PBEsol on HSE06 geometries predicts that B on Al's site next to Hf on Al's site in wurtzite AlN (space group P63mc) (charge 0, spin 1/2, about C1 symmetry, nucleus: Al with 4 N at 1.87 to 1.89 Å, 3.06 Å from the atom with the most spin) has a ²⁷Al C_Q of 3.71 MHz and a Voronoi atomic spin population ρ of 0.015 electrons. PBEsol on HSE06 geometries predicts that the Ta interstitial in α-Al2O3 (space group R-3c, no. 167) (charge +2, spin 1/2, about Ci symmetry, nucleus: Al with 6 O at 1.77 to 2.22 Å, 2.33 Å from the atom with the most spin, mean of 2 alike) (remark: this charge is never the stable one) has a ²⁷Al C_Q of -11.4 MHz and a Voronoi atomic spin population ρ of 0.009 electrons.